Simulation summary

Bi2CaIn5 in Pbam / r²SCAN+rVV10 / density of states at the Fermi energy including spin-orbit interaction: 0.33 per eV per atom
NaZr2(PO4)3 in R-3c / r²SCAN / electron DOS effective mass: 9.8 mₑ / conduction band effective density of states N_c at room temperature: 7.7e+20 cm⁻³ / energy separation between the two lowest conduction bands: 0.00 eV / hole effective mass: 2.2 mₑ / effective hole mass for density of states calculations: 2.5 mₑ / effective density of states for holes at room temperature: 1e+20 cm⁻³
CdCs2F6Ni in Fm-3m / r²SCAN+U shifted to the HSE06 gap / long-wavelength index of refraction: 1.60 / clamped-ion dielectric permittivity ε(∞): 2.56 / real refractive index (589 nm): 1.61 / V_d: 69 / E_onset (direct absorption, α = 1/μm): 6.17 eV / calculated absorption onset relative to the band gap: 0.54 eV
Co2RuTa in P4/mmm / r²SCAN / enthalpy of formation: -0.15 eV/atom
P4S5 in P21 / r²SCAN+rVV10 / enthalpy of formation: -0.19 eV/atom [measured: formation enthalpy = -72.8 kcal/mol (298 K)]
AlGa6Mg in P4/mmm / r²SCAN / principal EFG component V_zz at the Mg site: 0.49 ×10²¹ V/m² / electric field gradient asymmetry η at the magnesium nucleus: 0.00 / Mg NQCC (absolute value): 2.35 MHz / highest nuclear quadrupole resonance frequency of magnesium: 0.705 MHz / principal EFG component V_zz at the Al site: -0.81 ×10²¹ V/m² / electric field gradient asymmetry η at the aluminum nucleus: 0.00
Mo7V5 in C2/m / r²SCAN / shear modulus G: 89.6 GPa / Young's modulus of elasticity: 239 GPa / Poisson's coefficient ν: 0.33 / mass per unit volume: 8.80 g/cm³ / bulk modulus: 242 GPa / universal elastic anisotropy index: 0.68
La8IrAg2 in C2/m / r²SCAN / width of the energy range where the principal components of Re ε differ in sign: 0.00 eV / average interband dielectric loss factor ε″ over the 800–2500 nm band: 53